Formula & Symmetry & Method & Remark & Result \\
\hline
CeVF$_{6}$ & C2/m & r2SCAN+U & - & number of electrons in occupied 5d states per Ce atom 0.9; occupied Ce 5d band center relative to the valence band maximum -6.16 eV; number of electrons in occupied 4f states per Ce atom 1.2; occupied Ce 4f band center relative to the valence band maximum -0.31 eV; number of electrons in occupied 3d states per V atom 2.9; occupied V 3d band center relative to the valence band maximum -3.27 eV \\
BaPd$_{2}$BiAs & P2$_{1}$/m & r2SCAN & - & N(E$_{F}$) 0.50 per eV per atom \\
ScW2Mn9 & C2 & r2SCAN & metallic, and in good metals electrons carry most of the heat & K/G 1.21; longitudinal wave speed c$_{L}$ 4.67 km/s; transverse speed of sound 2.93 km/s; Debye velocity 3.23 km/s; T$_{D}$ 394 K; lower limit of lattice thermal conductivity 0.99 W m-1 K-1 \\
La$_{2}$ScCu$_{2}$ & P4/mbm & r2SCAN & - & product of resistivity and electron mean free path along the least favourable axis 19.0 ×10⁻¹⁶ Ω m² \\
C$_{9}$H$_{12}$O$_{3}$S & P2$_{1}$ & r2SCAN+rVV10 & - & formation energy -0.29 eV per atom \\
YbCo(OH)2Cl2 & Pm & r2SCAN+U+rVV10 & - & average Bader volume of Yb 14.2 Å3; average Bader volume of Co 12.9 Å3; average Bader volume of O 15.1 Å3; average Bader volume of H 2.3 Å3; average Bader volume of Cl 26.9 Å3 \\
Sr$_{3}$CaCoO$_{6}$ & R$\bar{3}$c & r2SCAN+U & - & valence-band effective DOS at room temperature 6.9e+19 per cm³; ΔE to next VB (same spin) 0.16 eV; ΔE to VB top of opposite spin 0.22 eV \\
Zn$_{3}$Ga & I4/mmm & r2SCAN & - & wavelength of the dip in R(λ) 550 nm; reflectance at the local minimum of the reflection spectrum 78 % \\
ScCoZn$_{11}$ & C2/m & r2SCAN & - & average Bader volume of Sc 12.3 Å3; average Bader volume of Co 13.4 Å3; average Bader volume of Zn 14.6 Å3 \\
Sr6Te3Se2S & C2/m & r2SCAN+rVV10 & - & K/G 1.54; longitudinal wave speed c$_{L}$ 4.13 km/s; transverse speed of sound 2.43 km/s; Debye velocity 2.70 km/s; T$_{D}$ 250 K; lower limit of lattice thermal conductivity 0.49 W m-1 K-1 \\
Y3ScSb4 & P2/c & r2SCAN+rVV10 & - & Sc–Sb nearest-neighbor distance 2.99 angstrom; Y–Sb nearest-neighbor distance 3.05 angstrom \\
MnAl$_{2}$I$_{6}$Cl$_{2}$ & C2/m & r2SCAN+U+rVV10 & - & Mn-projected spin moment magnitude from a calculation with spin-orbit coupling 4.54 μ_B \\